Simulation summary

monoclinic BiSbS$_{3}$ (Cm, No. 8), 2D sheet, 1-layer | r2SCAN+rVV10 (remark: doubtful) | valence band maximum below the vacuum level 6.5 eV
TlGaSSe (P3m1), sheet, 2 layers | HSE06@PBE (remark: doubtful) | valence band maximum below the vacuum level 5.3 eV
zinc-blende HgTe, (110) slab, 11.8 Å thick film | HSE06 hybrid DFT | valence band maximum below the vacuum level 5.4 eV; vs measured: HgTe (F-43m): ionisation energy 5.5 eV (photoelectric threshold)
ZnO (F-43m), (110) surface, 11.3 Å film | PBE0@PBE | valence band maximum below the vacuum level 7.8 eV; vs measured: ZnO (P63mc): ionisation energy 7.82 eV (photothreshold)
2H-InAs, (10$\bar{1}$0) slab, 11.2 Å thick film | RPBE | valence band maximum below the vacuum level 4.7 eV; vs measured: InAs (F-43m): ionisation energy 5.3 eV (photoemission threshold)
hexagonal MoSSe (P6$_{3}$mc, No. 186), 2D sheet, 1-layer | DFT-LDA (remark: doubtful) | valence band maximum below the vacuum level 5.4 eV
orthorhombic Ga$_{2}$PAs (Pmn2$_{1}$, No. 31), (100) slab, 5.9 Å thick film | revPBE+D3(BJ) | valence band maximum below the vacuum level 5.4 eV
diamond cubic Si, (111) slab, 9.4 Å film with H-terminated surfaces | HSE06@PBE | valence band maximum below the vacuum level 5.2 eV